{"compound": "Ta₂N (tantalum nitride)", "space_group": "P3̄1m, no. 162", "system": "vacancy-mediated migration of platinum, Ta-site substitutional–vacancy pair, vacancy also on the Ta site", "method": "DFT (r2SCAN)", "net Bader charge of the Pt atom in the transition state [e]": -1.13, "μ(Pt) at the transition state [μ_B]": 0, "transition-state relaxation volume [Å^3]": 0.1, "nearest platinum-nitrogen distance at the transition state [Å]": 2.31, "nearest platinum-tantalum distance at the transition state [Å]": 2.62}
{"compound": "GaN (gallium nitride)", "system": "Fe_Ga-Sn_Ga, charge 0, spin 2, about Cs symmetry, nucleus: Ga with 4 N at 1.91 to 1.98 Å, 3.27 Å from the atom with the most spin, mean of 2 alike", "method": "r2SCAN on HSE06 geometries", "remark": "the isotropic part lacks core polarization; in a test radical the isotropic part was over 25% off the all-electron value", "isotropic hf interaction constant a of ⁶⁹Ga [MHz]": 7.46, "Ga-69 dipolar hyperfine constant A_dip (A∥ = A_iso + 2A_dip) [MHz]": 0.66}
{"compound": "baddeleyite-type HfO₂", "system": "Nb_Hf-S_O, charge -1, spin 1, on the O site with 3 Hf at a mean 2.08 Å, about C1 symmetry, nucleus: O with 2 Hf at 2.02 to 2.05 Å and 1 Nb at 2.16 Å, 2.16 Å from the atom with the most spin", "method": "hybrid DFT (HSE06)", "remark": "the sign means little, as η is near 1", "¹⁷O quadrupolar coupling constant CQ [MHz]": -1.86, "electric field gradient asymmetry parameter": 0.93}
{"compound": "H₂O(ads) → OH(ads) + H(ads) on Ir(111) at a Cl precoverage of 7.8 nm⁻²", "system": "lateral cell area: 1.03 nm²", "method": "harmonic transition-state theory on r2SCAN+rVV10//rev-vdW-DF2", "remark": "the same calculation in rev-vdW-DF2 missed its lab check on clean surfaces' barriers; the layer rearranges into a higher form than its reference, and a lower one may exist; the search may have missed a lower arrangement of the layer", "log10 of the forward rate constant in s⁻¹ at 200 °C": -3.0, "log10 of the forward rate constant in s⁻¹ at 300 °C": -0.2, "log10 of the forward rate constant in s⁻¹ at 400 °C": 1.8, "log10 of the reverse reaction rate per site in s⁻¹ at unit coverages and 300 °C": 10.0, "log10 γ (reaction probability per gas-phase collision with the surface, no blocking by the layer, 300 °C)": -8.3}
{"compound": "α-cristobalite SiO2(101) with 4.9 single silanols per nm²", "system": "band of the wag of CH2 bonded to C and O (the lower in wavenumber of 2 such; one mode per cell) at the reacting site after the step O-HfCl3* + glycol → O-HfCl2(OCH2CH2OH)* + HCl (earlier: HfCl4 binds at O-H and loses Cl as HCl), 1.6 nm² cell", "method": "rev-vdW-DF2", "remark": "such values missed their lab check in r2SCAN+rVV10; the product may have lower forms", "harmonic frequency ω [1/cm]": 1337}
{"compound": "Ge(111) with every top Ge atom bearing a single Br", "system": "etch step (*Ge)3GeBr + H2O(g) + H2O(g) → (*Ge)3Ge(OH) + HBr(g) + H2O(g) (H2O replacing Br, with a second H2O as the proton's relay), A = 1.25 nm² per surface cell", "method": "transition-state theory on ωB97M-V//r2SCAN+rVV10 with a CCSD(T) cluster correction", "remark": "r2SCAN+rVV10 missed its lab check on barriers; a higher saddle may lie on the way", "log10 of the unimolecular rate constant in s⁻¹ at 25 °C, adsorbed state to transition state": -16.2, "log10 of the unimolecular rate constant in s⁻¹ at 250 °C, adsorbed state to transition state": -5.8, "log10 of the unimolecular rate constant in s⁻¹ at 600 °C, adsorbed state to transition state": -0.4}
{"compound": "amorphous In-Ga-Zn oxide (In:Ga:Zn = 2:1:3)", "system": "Zn atom (bonded to 4 O and 1 H; to 4 O without the defect; 2.08 Å from the defect) at interstitial H (charge -1; as H on metal; nearest metals Zn at 1.9 Å, In at 1.9 Å, Zn at 2.1 Å, Zn at 2.2 Å and In at 3.4 Å)", "method": "DFT (r2SCAN)", "remark": "not checked against measurements; a learned potential made the glass; usually not the lowest form at this charge; includes a lasting rearrangement of the glass; without the cell's charged background, about 0.2 eV higher per unit of positive charge; with the core hole its sign may differ", "initial-state Zn 1s core-level binding energy shift relative to the Zn average in the defect-free film [eV]": 0.36, "initial-state chemical shift of the Zn 1s XPS binding energy from the same atom's defect-free value [eV]": 0.06}
{"compound": "gas-phase abstraction Rh(MeCp)(chd) + F → Rh(cyclo[CH2CHCHCHCHCH])(MeCp) + HF", "system": "chd: 1,3-cyclohexadiene", "method": "r2SCAN-D4//ωB97X-D3(BJ)", "remark": "the same calculation in ωB97M-V missed its lab check on activation energies", "enthalpy of activation at 298 K (doublet pathway, from separated reactants) [kJ mol⁻¹]": -192.2}